Calculated properties

According to DFT-HSE06, CuIn (P63/mmc) has a calculated E_gap of 0.00 eV.
According to SOGGA, IrTa (P4/mmm) has a ΔHf of -0.59 eV/atom.
At the PBEsol+SOC level, an isolated sheet of Ga2Mn2Se5 (bilayer, parallel stacking, Se over Ga) shows a density of states within about 0.2 eV of the Fermi energy of 0.238 states/eV per atom, a largest atomic spin magnetic moment of 4.184 Bohr magnetons and a maximum absolute local orbital moment of 0.018 Bohr magnetons.
At the PET-OMat-S (machine-learned potential) level, CrFePt6 (Pmma) (2 + 2 superlattice) shows a polycrystalline shear modulus in the Voigt-Reuss-Hill approximation of 82.91 GPa, an E_Hill of 216.1 GPa, a Poisson's ratio from the Hill-averaged bulk and shear moduli of 0.303, an isotropic aggregate VP of 4.061 km s⁻¹, a polycrystalline transverse sound velocity of 2.159 km s⁻¹ and a ΘD (elastic) of 291.8 K.
According to DFT-PBEsol, Fe2WMoTa4 (P4/mmm) (2/2 superlattice) has a crystal density of 15.20 g/cm3, a mean NN distance of 2.689 Å, a unit-cell edge length a of 3.138 Å, a unit-cell parameter c of 24.75 Å, an average distance from Mo to its 8 nearest neighbors of 2.727 Å and an average distance from W to its 8 nearest neighbors of 2.741 Å.
According to DFT-HSE06, GaInY2C2O2 (P3m1) (2/2 superlattice) has a volume of 14.6 Å³ per atom.
At the PET-MAD-S 1.6 (machine-learned potential) level, InAuAgBa2 (Pmmn) (2/2 superlattice) shows a B0 of 34 GPa.
At the DFT-PBEsol level, Hg2CuLa (Cmcm) shows a density of states within about 0.4 eV of the Fermi energy of 0.643 states/eV per atom.
According to PET-OMat-S (machine-learned potential), Rh2MnLa2 (Immm) has a ΘD (elastic) of 181.1 K.
At the DFT-HSE06 level, Fe3TiHfAs2 (R3m) (2/2 superlattice) shows a crystal density of 9.705 g/cm3, a mean NN distance of 2.432 Å, a unit-cell edge length a of 4.037 Å, a unit-cell parameter c of 39.54 Å, an average distance from Ti to its 11 nearest neighbors of 2.619 Å and an average distance from Hf to its 11 nearest neighbors of 2.675 Å.
According to MACE-MPA-0 (machine-learned potential), Pd2NiPtSi2 (P21/m) (2 + 2 superlattice) has a volume of 14.1 Å³ per atom.
According to DFT (LDA), NbSe (P-6m2) has a density of states within about 0.4 eV of the Fermi energy of 0.633 states/eV per atom.